With HSE06, we obtain for hydrogen interstitial in low-density a-InGaZnO4 with a density of 5.53 g cm⁻³ (E_F − E_CBM = 0, Δμ = 0 with respect to ½H2) (remark: a learned potential made the glass; not checked against measurements) a std. dev. of formation energy over sites, q = +1 of 0.25 eV and a standard deviation σ of the site-resolved formation energies at charge -1 (hydridic H only at charge -1) of 0.31 eV.
Calculations on the O-site F dopant in amorphous InGaZnO (In/Ga/Zn = 2/1/2) (Fermi energy set to the CBM, with respect to ½F2 and ½O2) with DD-PBE0 (remark: a learned potential made the glass; not checked against measurements; some sites trap no further electrons) yield a std. dev. of formation energy over sites, q = +1 of 0.34 eV.